## α-AlF3(01-12) with one added AlF3 unit, reaction Al* + 3 F* + 3 H(Me2amd)(g) → Al(Me2amd)3(g) + 3 HF(g) (Me2amd = N,N'-dimethylacetamidinate) at the added Al atom (originally bonded to 5 F), 1.92 nm² cell
RPBE//r2SCAN+rVV10 results
remark: r2SCAN+rVV10 missed its lab check on which materials etch
overall reaction energy per atom removed: 3.37 eV

## second intermediate in the aqueous cleavage of the Si-N bond of Si(NH2)2F-NHSiH3 (a cluster model of silicon nitride) by H3PO4 with H3O⁺, 3 further explicit waters, etchant at 1 mol/L, its parts already together, associative path; at this point: adduct
B3LYP-D4/C-PCM results
Si-N distance (bond to the leaving group): 1.706 Å
Si-O distance (new bond): 1.678 Å
angle between the new bond and the bond to the leaving group: 122 degrees

## gas-phase dissociative electron attachment e⁻ + Si(OMe)3(OAc) → Si(OMe)2(OAc)⁻ (rearranged) + OCH3
PBE0-D3(BJ)//ωB97X-D3(BJ) results
remark: not checked against measurements
thermochemical threshold energy at 0 K: 3.21 eV

## Ru(OH)_ads → Ru_ads + OH_ads on ruthenium (10-11)
rev-vdW-DF2 results
Ru-O distance in the transition state (breaking bond): 2.35 Å
magnitude of the transition state's imaginary frequency (rigid slab): 129 cm-1
net Bader charge on the adsorbate in the transition state: -0.39 e
zero-point correction to the forward barrier: 0.01 eV

## amorphous AlOF model, reaction Al(NMe2)2* + F* + Ga(NMe2)3(g) → Al(NMe2)3* + GaF(NMe2)2(g) at a top Al atom (originally bonded to 4 F and 2 O), in a rebuilt form of the surface, 1.39 nm² cell
rev-vdW-DF2//r2SCAN+rVV10 results
remark: not checked against measurements; a state may be metastable; one site of one small amorphous model
reaction energy of the ligand's uptake: 2.39 eV

## initially bare Mo(110), after adsorbing 10.7 S per nm², reaction S(g) → S(surface), 0.84 nm² cell
r2SCAN+rVV10 results
remark: this method missed its lab check
mean reaction energy (from zero up to this coverage): -5.65 eV

## GaAs (space group #216), Si_Ga substitutional defect at a 30° Shockley partial with Ga core, Burgers vector 1/6⟨112⟩, line along ⟨110⟩, glide plane (111), core structure: glide set, with its core atoms paired along the line, one defect per 16.0 Å of line
dielectric-dependent r2SCAN hybrid on r2SCAN geometries results
remark: the same calculation in r2SCAN missed its lab check in Si; includes the potential of a charged line, which depends on the cell
binding energy to the dislocation (positive if they attract, charge +1): 0.67 eV

## rutile SnO2, P-for-O substitution, in its lowest form at each charge
HSE06 hybrid DFT results
remark: the same atoms are lower as another defect; a doubtful state; not checked against measurements
lowest principal value of the elastic dipole (positive if it expands the crystal) (charge +3, Fermi level at the valence band top): 28.8 eV
middle principal value of the elastic dipole (positive if it expands the crystal) (charge +3, Fermi level at the valence band top): 29.9 eV
highest principal value of the elastic dipole (positive if it expands the crystal) (charge +3, Fermi level at the valence band top): 35.2 eV

## B2 AlSc (space group #221)
RPBE results
remark: not checked against measurements
electron-phonon coupling constant λ: 0.183
transport electron-phonon coupling constant λ_tr: 0.213
logarithmic average phonon energy ω_log: 17.0 meV

## AlNi (space group #221), In-for-Al substitution, rich limits set by the pure elements or spontaneous vacancies, ignoring other compounds
r2SCAN meta-GGA results
remark: not checked against measurements
solution energy (Ni-rich, In from bulk In): 0.26 eV
solution energy (Al-rich, In from bulk In): 1.32 eV

## zb-ZnO:Be with Be on 25% of cation sites, stress-free, one quasi-random Zn36Be12O48 cell
DFT-LDA results
remark: the same calculation in HSE06 missed its lab check
calculated band gap (counting any defect levels): 1.55 eV

## aqueous cleavage of the Ge-Si bond of GeH-Si at a corner of a ten-atom cage cut from silicon and capped with H, as on a (111) face, with Si elsewhere (a cluster model of SiGe) by HF, 3 further explicit waters, etchant at 1 mol/L, direct path with no adduct
ωB97M-V/SMD//B3LYP-D4 results
remark: this method missed its lab check
electronic energy of the reactant complex relative to the separated reactants: -22.7 kJ/mol
electronic energy of the transition state relative to the separated reactants (Ge-F forms, Ge-Si breaks and H transfer): 140.5 kJ/mol
electronic energy of the product complex relative to the separated reactants: -0.9 kJ/mol

## gaseous IrI(CO)⁻, doublet, anion of: carbonyliodoiridium
ωB97X-D3(BJ) results
Ir-I distance: 2.619 Å
Ir-C distance: 1.801 Å
C-Ir-I angle: 180 degrees

## dissociation step *Al(C2H5)3F → *Al(C2H5)2F + *C2H5 on the (110) facet of RhAl terminated by both Al and Rh
harmonic transition-state theory on RPBE//rev-vdW-DF2 results
remark: a bond is so stretched that an adsorbate may be little more than its pieces
log10 of the forward rate constant in s⁻¹ (200 °C): 12.9
log10 of the forward rate constant in s⁻¹ (300 °C): 13.0
log10 of the forward rate constant in s⁻¹ (400 °C): 13.0

## CH2_ads → CH_ads + H_ads on silicon-terminated TaSi2(10-12)
harmonic transition-state theory on RPBE//rev-vdW-DF2 results
log10 of the backward rate constant in s⁻¹ (300 °C, per site at unit coverages): 7.3

## non-crystalline In–Ga–Zn oxide with [In]:[Ga]:[Zn] = 1:3:6, Zn atom (bonded to 4 O; 3.45 Å from the defect) at an O vacancy holding one H (charge -1; as H on metal; the missing O was bonded to 1 Ga and 3 Zn; nearest metals Ga at 1.8 Å, Zn at 1.9 Å, Zn at 2.2 Å, Zn at 2.6 Å and Zn at 3.3 Å)
r2SCAN meta-GGA results
remark: such values missed their lab check; a learned potential made the glass; metals trap two of the electrons, and in HSE06 such forms are almost never as stable as charge +1
quadrupole coupling C_Q of ⁶⁷Zn: 48.0 MHz
field-gradient asymmetry η: 0.35